DFT results

[HSE06] FrKNaBi [P-3m1], on the lattice of FrKNaSb: calculated electronic band gap = 0.29 eV